First-principles data

| Crystal | System | Method | Remark | Quadrupole coupling C_Q of ¹⁷O [MHz] |
|---|---|---|---|---|
| amorphous InGaZnO<sub>4</sub> with a low mass density of 5.24 g cm⁻³ | O atom (bonded to 1 In, 1 Ga and 1 Zn; to 1 In, 1 Ga and 2 Zn without the defect; 3.31 Å from the defect) at interstitial H (charge +1; as a hydroxyl; nearest metals In at 2.4 Å, In at 2.6 Å, Ga at 2.9 Å, Ga at 3.0 Å and Zn at 3.2 Å) | LAK on r²SCAN geometries | such values missed their lab check; a learned potential made the glass | 3.46 |